Computed values

PrCuGa3 (I4mm) was studied in r2SCAN, where its Im ε_inter at ħω = 3 eV equals 17 and its Im ε_inter at ħω = 5 eV equals 8.1. Within r2SCAN, Y2TiPd3Ga4 (P-4m2) is found to have an Im ε_inter at ħω = 0.5 eV of 56, an Im ε_inter at ħω = 0.75 eV of 43, an Im ε_inter at ħω = 1 eV of 40, an Im ε_inter at ħω = 1.25 eV of 44, an Im ε_inter at ħω = 1.5 eV of 25 and an Im ε_inter at ħω = 2 eV of 15.